Crystal; Space group; Case; Functional; Remark; Result
the reaction MoOCl4* → MoCl4* + O* on Si-terminated tetragonal MoSi2(112) precovered with 6.5 CH3 per nm²; -; 1.24 nm² cell; rev-vdW-DF2; "the layer has a lower arrangement that the search missed; the saddle has no imaginary mode on a rigid slab; the surface itself rearranges; the layer rearranges into a higher form than its reference, and a lower one may exist; may include a further rebuilding of the surface"; "Mo–O distance in the transition state, breaking bond 3.42 angstrom; net adsorbate charge at the transition state from Bader analysis -1.73 e; zero-point energy contribution to the forward activation barrier -0.02 eV"
Co in place of Si at the Σ = 5 (210) symmetric tilt grain boundary (tilt axis [001]) in fluorite NiSi₂; -; solute on the Si site 2.4 Å away from the interface plane, boundary area of 1.30 nm² per solute atom; DFT (r2SCAN); not checked against measurements; segregation energy relative to a substitutional site in bulk NiSi₂ (negative = favorable segregation) -0.21 eV
amorphous In-Ga-Zn-O (In:Ga:Zn = 5:1:3); -; O atom (bonded to 4 In at 2.15 to 2.26 Å), sample 6, generated by quenching, no defect introduced; r2SCAN with semicore states; "such values missed their lab check; a learned potential made the glass"; ¹⁷O quadrupolar coupling constant C_Q -1.55 MHz
Si(100)-(2×1), with one F on each dimer atom; -; one impact of a neutral 25 eV Kr atom, incident along the normal, on a line that passes 1.31 Å from Si 2.5 Å below the top and 0.63 Å from Si 3.9 Å below the top, slab at 0 K, depths below the host's highest atom, negative above it; r2SCAN molecular dynamics; one trajectory, not a mean; kinetic energy of the projectile at t = 636.2 fs 0.16 eV
beta-trisilicon tetranitride; -; pair made of Si-site Ge and Si-site C, net spin moment: 0 μB for charge -2, 1 μB for charge -3, metastable defect configuration for charge -2; DD-r2SCAN; "one charge is never the lowest (negative U); one vibration describes it poorly; from an extrapolated curve; such values missed their lab check"; Huang–Rhys factor in charge state -3, starting from the geometry of charge state -2 60
α-aluminium oxide; R-3c, rhombohedral; Al-site Ir, charge -3, spin 1/2, about C1 symmetry, nucleus: O with 3 Al at 1.78 to 1.88 Å, 2.55 Å from the atom with the most spin; hybrid DFT (HSE06); this charge is never the stable one; atomic p spin population ρ_p (PAW sphere) 0.013 electrons
amorphous Al₂O₃ layer between (001)-oriented TaN electrodes with an additional 4.8 oxygen atoms per square nanometre; -; "N atom (bonded to 4 Ta at 2.03 to 2.38 Å and 1 La at 2.51 Å; bonded to the added La; in the electrode's outer plane) at La on Ta's site (0.8 Å outside the electrode's outer plane) in a stack"; LAK ΔSCF on r2SCAN geometries; "atoms' shifts narrowly missed their lab check; one small model of the interface; the stack has a lower, rebuilt form; includes a wider rearrangement of the stack; atoms move off their sites"; "N 1s XPS peak position in binding energy (E_F = 0, calibrated to one measured peak) 396.89 eV; N 1s XPS chemical shift from the mean line of the electrode interior in the defect-free stack -1.21 eV"
4H-carborundum; -; pair made of Si-site Ti and C-site Cl, 4H polytype, charge -1, spin 1, on the quasi-cubic site of C and the quasi-cubic site of Si, about Cs symmetry, nucleus: Ti with 4 C at 2.05 to 2.47 Å and 1 Cl at 2.37 Å, part of the defect and with the most spin; r2SCAN on HSE06 geometries; -; net unpaired spin inside the atomic Voronoi polyhedron 1.192 electrons
adsorbate-free Ta (110) facet; -; "surface Ta atom (bonded to 10 Ta, and to 2 C and Mo of the adsorbate; level with the adsorbate-free surface's top heavy atom) beside the adsorbed product of the step Mo(CO)6 → Mo(CO)5* + CO*, at a coverage of 0.81/nm²"; r2SCAN ΔSCF on r2SCAN+rVV10 geometries; "its lab check passed, but had no case like this; the product may have lower forms"; "Ta 4f7/2 core-level binding energy (CLBE, Fermi-level reference, aligned to one measured peak) 22.10 eV; Ta 4f7/2 CLS relative to the substrate component 0.54 eV; initial-state contribution to the Ta 4f7/2 core-level shift relative to the substrate peak 0.36 eV; relaxation contribution to the Ta 4f7/2 chemical shift with respect to the substrate peak 0.18 eV"
WC (tungsten monocarbide); P-6m2, hexagonal; vanadium diffusing interstitially; DFT (r2SCAN); -; "Bader atomic charge of vanadium in the transition-state configuration 0.72 e; local magnetic moment on V in the transition state 0 μB; relaxation volume ΔV_rel at the transition state 14.9 Å^3; shortest V-C interatomic distance at the saddle point 2.14 angstrom; shortest V-W interatomic distance at the saddle point 2.17 angstrom"
amorphous In-Ga-Zn-O (In:Ga:Zn = 5:1:6); -; "Zn atom (neighbours O at 2.00, 2.01, 2.09 and 2.21 Å; H at 1.71 Å; nearest metal Zn at 2.85 Å; 1.71 Å from the defect) at interstitial H (charge -1; as H on metal; nearest metals Zn at 1.7 Å, In at 1.9 Å, Zn at 2.2 Å, Zn at 3.3 Å and Zn at 3.3 Å)"; LAK ΔSCF on r2SCAN geometries; "not checked against measurements; a learned potential made the glass; usually not the lowest form at this charge; without the cell's charged background, about 0.2 eV higher per unit of positive charge"; zinc 2p core-level binding energy minus its mean value in the film without defects 0.02 eV
ZnO (P63mc) with Mo on 6.25% of the Zn sites (2.6×10²¹ cm⁻³); -; periodic array of neutral dopants, at the undoped r2SCAN lattice, site symmetry m, no spin-orbit coupling; TASK on r2SCAN geometries; "the same calculation in HSE06 missed its lab check; another form is close in energy, and other methods may prefer it; dopant states pin the Fermi level, so the carrier count is an estimate"; theoretical bandgap shift upon doping, measured between the host-like band edges -0.071 eV
non-crystalline In-Zn oxide of metal composition In:Zn = 5:1; -; "In atom (neighbours O at 2.04, 2.08, 2.08 and 2.18 Å; H at 2.43 Å; nearest metal In at 2.99 Å; 2.21 Å from the defect) at an O vacancy holding one H (charge 0; as H on metal; the missing O was bonded to 3 In; nearest metals In at 2.1 Å, In at 2.1 Å, In at 2.2 Å, In at 3.1 Å and Zn at 3.5 Å)"; HSE06 on r2SCAN geometries; "a learned potential made the glass; the structure isn't a minimum in HSE06; it may ionize in a larger cell; this form is never the stable one in HSE06"; "s-projected atomic spin population (PAW sphere) 0.027 electrons; p-electron spin moment of the atom within its PAW sphere 0.026 electrons; net spin of d character in the atom's projector augmented-wave sphere 0.015 electrons"
amorphous In-Ga-Zn-O (In:Ga:Zn = 1:2:1); -; "In atom (bonded to 4 O and 1 H; to 5 O without the defect; 1.80 Å from the defect) at an O vacancy holding two H (charge 0; as two H on metals; the missing O was bonded to 1 In, 1 Ga and 1 Zn; nearest metals Zn at 1.8 Å, Ga at 2.1 Å, In at 2.6 Å, Ga at 3.1 Å and Ga at 3.2 Å)"; DFT (r2SCAN); "not checked against measurements; a learned potential made the glass; with the core hole its sign may differ"; "initial-state contribution to the In 1s binding energy shift from the average over In atoms in the defect-free film 0.34 eV; initial-state ΔBE(In 1s) vs. the same atom without the defect -0.32 eV"
monoclinic zirconium oxide; -; pair made of O-site Cl and O-site C, charge 0, spin 1/2, on the O site with 4 Zr at a mean 2.21 Å and the O site with 3 Zr at a mean 2.09 Å, about C1 symmetry, nucleus: O with 4 Zr at 2.14 to 2.36 Å, 2.76 Å from the atom with the most spin; PBEsol on HSE06 geometries; this charge is never the stable one; "isotropic hyperfine parameter a for ¹⁷O -4.36 MHz; A_dip(¹⁷O) (A∥ = A_iso + 2A_dip) -3.10 MHz; electric quadrupole interaction constant eQV_zz/h of O-17 -0.92 MHz; net unpaired spin inside the atomic Voronoi polyhedron 0.019 electrons"
amorphous In-Ga-Zn-O (In:Ga:Zn = 3:2:1); -; "Ga atom (neighbours O at 1.82, 1.87 and 1.90 Å; H at 1.65 Å; nearest metal In at 3.23 Å; 1.65 Å from the defect) at an O vacancy holding two H (charge +2; as one H on metal and a hydroxyl; the missing O was bonded to 2 In, 1 Ga and 1 Zn; nearest metals Zn at 1.8 Å, Ga at 1.9 Å, In at 2.8 Å, In at 2.8 Å and In at 3.2 Å)"; r2SCAN ΔSCF; "not checked against measurements; a learned potential made the glass; without the cell's charged background, about 0.2 eV higher per unit of positive charge"; gallium 2p core-level binding energy minus its mean value in the film without defects 0.30 eV